Within r2SCAN (our DFT code, on VASP's structure, k points: 4), the Ga dopant occupying Si site 3 in plane 1 of an amorphous Ti0.33Si0.67 contact to Si (1 Ti and 3 Si nearest neighbors, sample 4) is found to have an impurity segregation energy from the bulk of -0.97 eV and a change in electron barrier height (ΔΦB,n) of 0.150 eV. the P dopant occupying Si site 3 in plane 1 of an amorphous Ni0.50Si0.50 contact to Si (2 Ni and 2 Si nearest neighbors, sample 2) was studied in HSE06 (VASP, unrelaxed, k points: 2), where its impurity segregation energy from the bulk equals -0.66 eV and its change in electron barrier height (ΔΦB,n) equals -0.300 eV.